amorphous InGaZnO4, O atom (neighbours Ga at 1.83 Å (which has 4 O), Zn at 1.90 Å (4 O), In at 2.17 Å (5 O)), defect-free, quenched sample 4, 1 eV broadening, energy scale calibrated to ZnO's measured peak by r2SCAN with a full core hole (remark: such values missed their lab check; a learned potential made the glass) => onset of the O K-edge absorption (where the cross-section reaches 0.25 Mb) 532.06 eV, centroid of the O K-edge absorption (over 528 to 548 eV) 538.19 eV, peak energy of the O K-edge absorption (1st of 3 peaks) 535.0 eV, peak energy of the O K-edge absorption (2nd of 3 peaks) 537.3 eV, peak energy of the O K-edge absorption (3rd of 3 peaks) 545.4 eV